Ge1 Ni1 O4 Zn1 (Cmcm) by HSE (remark: not the ground state) → formation energy per atom -1.59 eV atom⁻¹